Calculated properties

Within r2SCAN, a Zn atom (bonded to 4 O; 3.52 Å from the defect) at an O vacancy holding one H (charge +1; as H on metal; the missing O was bonded to 2 In, 1 Ga and 1 Zn; nearest metals Ga at 2.0 Å, In at 2.0 Å, In at 2.5 Å, Zn at 2.8 Å and Zn at 3.5 Å) in low-density amorphous InGaZnO<sub>4</sub> (4.75 g/cm³) (remark: such values missed their lab check; a learned potential made the glass) is found to have a nuclear quadrupole coupling constant C_Q of ⁶⁷Zn of -18.5 MHz and a quadrupolar asymmetry parameter η<sub>Q</sub> of 0.86.